Calculated properties

| Compound | Space group | System | Theory | Remark | Formation energy [eV] |
|---|---|---|---|---|---|
| Mo₃Ni | Pm-3n | neutral Mo vacancy, 32-atom cell, Mo-rich growth conditions | optB88-vdW | doubtful: it includes the strain energy of another functional's geometry | 2.32 |
| Sc₆InGa₅ | Immm | neutral Sc on the Ga site (site 1 of 3), 24-atom supercell, elemental reference states | HSE06 | doubtful: it includes the strain energy of another functional's geometry | 0.83 |
| Ti₅Pt₃ | P-4m2 | neutral Pt vacancy (14-fold site), 32-atom cell, Pt-rich growth conditions | HSE06 | doubtful: it includes the strain energy of another functional's geometry | 4.59 |
| Ge₄SSeTe₂ | R3m | neutral O interstitial defect, 32-atom supercell, elemental reference states | SevenNet-l3i5 (machine-learned potential) | doubtful: the cells may differ in a second way, such as a distortion that only some of them made, so their differences needn't come from the stated change | -1.57 |
| Ca4Mg3 | R-3 | neutral Ca vacancy (next to 2 Ca and 6 Mg), 28-atom cell, Ca-rich | LDA | doubtful: it includes the strain energy of another functional's geometry | 1.02 |
| Ba2ZrTiO6 | Fm-3m | neutral Cu interstitial, 30-atom cell, from the pure elements | r²SCAN+D3(BJ)-ATM | - | 4.81 |
| Ga₆Al₂AsSb₇ | P3m1 | neutral Ga vacancy (site 5 of 6), 48-atom supercell, elemental reference states | SevenNet-l3i5 (machine-learned potential) | - | 1.54 |
| La₂Au₃AgAl₄ | P-4m2 | neutral Au vacancy (5-fold site), 30-atom supercell, elemental reference states | r²SCAN+SOC | doubtful: it includes the strain energy of another functional's geometry | 3.06 |
| MgCu₂SiS₂Se₂ | C2 | neutral Si on the Mg site, 32-atom supercell, elemental reference states | vdW-DF-C09 | doubtful: it includes the strain energy of another functional's geometry | 3.54 |
| BaCu₂Si | Pmmn | neutral Si self-interstitial, 32-atom supercell, elemental reference states | r²SCAN+D3(BJ)+SOC | doubtful: it includes the strain energy of another functional's geometry | 0.97 |
| Mg₃PdGa₂Al₃ | P31m | neutral Mg vacancy, 27-atom supercell, elemental reference states | rSCAN | doubtful: it includes the strain energy of another functional's geometry | 1.47 |
| In₃Au₄Sb₃Bi₂ | Cm | neutral Sb on the In site (site 1 of 3), 36-atom supercell, elemental reference states | TM | doubtful: it includes the strain energy of another functional's geometry | 0.59 |
| InGaAs₂ | R3 | neutral In vacancy (site 2 of 2), 32-atom supercell, elemental reference states | MS1 | doubtful: it includes the strain energy of another functional's geometry | 2.01 |
| CoTi₂Si₂ | P4/mbm | neutral Si vacancy, 30-atom supercell, elemental reference states | HSE06 | doubtful: it includes the strain energy of another functional's geometry | 3.69 |
| Cu2MnSiS4 | I-42m | neutral Mn vacancy, 32-atom cell, from the pure elements | BEEF-vdW | doubtful: it includes the strain energy of another functional's geometry | 1.62 |
| RuRh₃ | I4/mmm | neutral Ru vacancy, 32-atom cell, Rh-rich growth conditions | PET-OMAD-S (machine-learned potential) | - | 1.82 |
| Bi₂InO₄F | C2/m | neutral O vacancy (4-fold site), 24-atom supercell, elemental reference states | MACE-MPA-0 (machine-learned potential) | - | 3.93 |
| Na2PtTe2 | Cmc21 | neutral Na vacancy (8-fold site), 30-atom cell, from the pure elements | PET-MAD-S 1.6+D3(BJ) (machine-learned potential) | - | 2.07 |
| tetragonal GeP | I4mm | neutral P self-interstitial, 32-atom cell, P-rich growth conditions | r²SCAN | doubtful | 2.78 |
| Hf3Cu6Ga5 | C2/m | neutral Hf vacancy (12-fold site), 28-atom cell, from the pure elements | PBEsol | - | 2.94 |
| Ta₂NbIr | P4₂/mmc | neutral Ta on the Ir site, 32-atom supercell, elemental reference states | r²SCAN+SOC | - | 2.08 |
| Co₂PtNi | P4/mmm | neutral O interstitial defect, 32-atom supercell, elemental reference states | PBEsol | - | -0.46 |
| Nb₃Ru | P4/mmm | neutral Nb vacancy (next to 4 Nb and 4 Ru), 32-atom cell, Ru-rich growth conditions | PET-MAD-S 1.6 (machine-learned potential) | - | 2.59 |
| SnPt3S8 | - | neutral Sn-on-Pt antisite (site 1 of 2) in a sheet, 36-atom cell, from the pure elements | PBEsol | - | -0.28 |
| Sr5Pb3F | Fmmm | neutral Pb vacancy (9-fold site), 36-atom cell, from the pure elements | SevenNet-0 (machine-learned potential) | - | 1.10 |
| NbRu5NiAl5 | I-4m2 | neutral Al vacancy (site 1 of 3), 24-atom cell, from the pure elements | PET-OMAD-S (machine-learned potential) | - | 4.62 |
| BeAcGeH | P3m1 | neutral H vacancy, 36-atom supercell, elemental reference states | SevenNet-l3i5 (machine-learned potential) | - | 0.43 |
| Ra2YOsO6 | I4/mmm | neutral Ra vacancy, 40-atom cell, from the pure elements | GAM | not the ground state; doubtful: it includes the strain energy of another functional's geometry | 4.49 |
| AlMoCN | P3m1 | neutral Mo on the Al site, 36-atom supercell, elemental reference states | PBEsol | - | 1.84 |
| La₂PoH₄ | R-3m | neutral La vacancy, 49-atom supercell, elemental reference states | N12 | doubtful: it includes the strain energy of another functional's geometry | 6.13 |
| YSc₂O₄ | Cmcm | neutral O self-interstitial, 42-atom supercell, elemental reference states | r²SCAN+D3(BJ)-ATM | doubtful: it includes the strain energy of another functional's geometry | -3.33 |
| Ga4Al4TeSe7 | P3m1 | neutral Ga vacancy (site 1 of 4), 48-atom cell, from the pure elements | MACE-MPA-0 (machine-learned potential) | doubtful: it includes the strain energy of another functional's geometry | 1.19 |